[r2SCAN] low-density a-InGaZnO4 model with ρ = 5.53 g·cm⁻³, In atom (bonded to 6 O; 2.90 Å from the defect) at an O vacancy holding two H (charge +2; as one H on metal and a hydroxyl; the missing O was bonded to 2 In, 1 Ga and 1 Zn; nearest metals Ga at 1.7 Å, Zn at 2.0 Å, In at 2.6 Å, In at 2.9 Å and Ga at 3.1 Å) (remark: not checked against measurements; a learned potential made the glass; without the cell's charged background, about 0.2 eV higher per unit of positive charge; with the core hole its sign may differ): initial-state In 1s core-level shift (CLS) from the mean In binding energy in the defect-free film = 0.04 eV, initial-state ΔBE(In 1s) vs. the same atom without the defect = -0.14 eV